DD-r2SCAN predicts that interstitial Zn in zinc-blende SiGe [F-43m] (an ordered alloy, in its lowest form at each charge) (remark: not checked against measurements) has an isotropic principal value of the elastic dipole (positive if it expands the crystal) (charge +1, Fermi level at the valence band top) of 7.2 eV.
DD-r2SCAN gives Ag at a substitutional site in diamond cubic Si (lowest formation energy configuration for each q) (remark: the spin is unsure) an isotropic principal value of the elastic dipole (positive if it expands the crystal) (charge 0) of 3.2 eV.